Computed values

harmonic transition-state theory on optB88-vdW//rev-vdW-DF2 run on reaction Ru(cymene)(chd)* → Ru(chd)* + cymene* on Ru(10-11), chd: 1,3-cyclohexadiene, cymene: p-cymene (remark: the same calculation in rev-vdW-DF2 missed its lab check on barriers; an adsorbate's ring lies on the surface, and has nearly left its metal; the program warned about an electronic state; the path may rise further; only an estimate, as no saddle converged) finished: log10 of the backward rate constant in s⁻¹ (300 °C, per site at unit coverages) = -27.7
r2SCAN+rVV10 run on isolated Ti adatom on strained W(110) (in-plane εxx = εyy = −1.5%) (remark: not checked against measurements) finished: hopping diffusion barrier in the easiest direction = 0.473 eV
LAK on r2SCAN geometries run on amorphous In-Ga-Zn oxide (In:Ga:Zn = 2:1:2), O atom (bonded to 2 In and 1 Ga; 3.47 Å from the defect) at an O vacancy holding one H (charge +1; as H on metal; the missing O was bonded to 1 In, 1 Ga and 1 Zn; nearest metals Ga at 1.7 Å, In at 2.3 Å, Zn at 2.4 Å, In at 3.3 Å and Zn at 3.3 Å) (remark: such values missed their lab check; a learned potential made the glass) finished: quadrupole coupling C_Q of ¹⁷O = 4.22 MHz
r²SCAN run on Co on a Ni site at the Σ5 (210)[001] symmetric tilt grain boundary of CaF2-type NiSi₂, most stable site, one solute atom per 1.30 nm² finished: shortest Co-Si distance from the solute = 2.26 Å, Bader charge of the Co solute = -1.00 e, Voronoi volume of the Co solute = 10.7 Å³
r²SCAN run on monoclinic Ga₂O₃, hydrogen–oxygen defect pair (Hᵢ–Oᵢ), net spin 1 μB at charge 0 and 0 μB at charge -1, in a metastable form at charge -1 (remark: one charge is never the lowest (negative U); this method missed its lab check) finished: transition level above valence band (0/-1) = 1.66 eV, transition level below conduction band (0/-1) = 1.36 eV
r2SCAN+rVV10 run on AlN(0001) with F at three quarters of a monolayer relative to the top Al layer, top Al atom (originally bonded to 3 N and 3 F) carrying 1 OCH3 (the surface has 1 F fewer), 1.33 nm² cell (remark: the polar slab has an unscreened field) finished: Bader charge of the Al atom = 2.50 e, total Bader charge of the ligands = -0.85 e, outward displacement of the Al atom = -0.24 Å, length of the Al atom's shortest bond to the surface = 1.86 Å, number of the Al atom's remaining bonds to the surface = 3
binary-encounter-Bethe (BEB) theory on G0W0 levels//ωB97X-D3(BJ) run on gaseous MnO2Cl, name: chlorodioxomanganese (remark: not checked against measurements; a ground state's spin is unsure) finished: total electron-impact ionization cross section at 12 eV = 0.0178 Å², total electron-impact ionization cross section at 15 eV = 0.768 Å², total electron-impact ionization cross section at 20 eV = 2.73 Å², total electron-impact ionization cross section at 30 eV = 5.53 Å², total electron-impact ionization cross section at 50 eV = 8.22 Å², total electron-impact ionization cross section at 70 eV = 9.06 Å²
PBEsol on HSE06 geometries run on 3C-CSi, iron substituting for silicon (Fe_Si), 3C polytype, charge 0, spin 2, about C3v symmetry, nucleus: Si with 4 C at 1.88 to 1.90 Å, 3.09 Å from the atom with the most spin, mean of 3 alike (remark: may be spin-contaminated) finished: net spin on the atom (in its Voronoi cell) = 0.022 electrons
r2SCAN-D4//ωB97X-D3(BJ) run on gas-phase BH₂Br + AlH₃ ligand-exchange product complex before dissociation into BH₃ and AlH₂Br, singlet (remark: not checked against measurements) finished: enthalpy at 298 K relative to the separated reactants = -248.7 kJ/mol
HSE06 on r2SCAN geometries run on amorphous oxide of In and Zn in the atomic ratio 2:1, O atom (bonded to 3 In and 1 Zn; 2.90 Å from the defect) at an O vacancy (charge 0; the missing O was bonded to 3 In; nearest metals In at 1.9 Å, In at 2.0 Å, In at 2.5 Å, Zn at 3.0 Å and Zn at 3.1 Å) (remark: such values missed their lab check; a learned potential made the glass) finished: quadrupole coupling C_Q of ¹⁷O = 1.52 MHz
r2SCAN+rVV10 with HSE06 band edges run on Ge₄SSe₃ [P-1, triclinic], potassium substituting for germanium (K_Ge), an ordered alloy, on the 2i site with 1 S + 2 Se neighbours at a mean 2.53 Å, with chemical potentials relative to the elements of 0 eV for K and 0 eV for Ge (remark: not checked against measurements) finished: formation energy with Fermi level at valence band top (charge -1) = -1.29 eV, formation energy with Fermi level in mid gap = -2.02 eV
r2SCAN on HSE06 geometries run on GaN, sulfur–vacancy defect pair (S_N–V_Ga), charge 0, spin 1, about C1 symmetry, nucleus: Ga with 4 N at 1.92 to 1.95 Å, 1.94 Å from the atom with the most spin finished: quadrupole coupling eQVzz/h of ⁶⁹Ga = 11.6 MHz, net spin on the atom (in its Voronoi cell) = -0.005 electrons
r2SCAN on HSE06 geometries run on AsGa, gallium–zinc defect pair (Ga_As–Zn_Ga), charge 0, spin 1/2, about Cs symmetry, nucleus: As with 4 Ga at 2.45 to 2.46 Å, 8.03 Å from the atom with the most spin, mean of 2 alike (remark: probably depends on the cell's size; the isotropic part lacks core polarization; in a test radical the isotropic part was over 25% off the all-electron value) finished: isotropic ⁷⁵As hyperfine coupling a = 11.2 MHz, axial ⁷⁵As hyperfine coupling b (A∥ = a + 2b) = 9.00 MHz
HSE06 on r2SCAN geometries run on amorphous InGaZnO_x (In/Ga/Zn molar ratio 5/1/6), O atom (bonded to 1 In, 1 Ga and 2 Zn; 3.04 Å from the defect) at an O vacancy holding one H (charge +1; as H on metal; the missing O was bonded to 4 Zn; nearest metals Zn at 1.9 Å, Zn at 1.9 Å, Zn at 1.9 Å, Zn at 2.2 Å and Ga at 3.4 Å) (remark: such values missed their lab check; a learned potential made the glass) finished: quadrupole coupling C_Q of ¹⁷O = 2.09 MHz
PBE0-D3(BJ)//ωB97X-D3(BJ) run on the reactant complex of the gas-phase oxidative addition RuCl4 + N2H4 → Ru(NH2)2Cl4, singlet (remark: not checked against measurements; a ground state's spin is unsure; spin-contaminated) finished: enthalpy at 298 K relative to the separated reactants = -126.4 kJ/mol
HSE run on SiO2 on the polar faces of 4H-SiC, added Sb atom (bonded to 3 O at 1.94 to 2.01 Å; 4.8 Å into the amorphous SiO2 from the interface at the Si face (0001) of 4H-SiC) at a Si dangling bond (backed by three O) with Sb in place of the Si (charge 0; 4.8 Å into the amorphous SiO2 from the interface at the Si face (0001) of 4H-SiC) in a stack (remark: one small model of the interface) finished: intrinsic-atomic-orbital (IAO) charge of Sb (ground state) = 1.55 e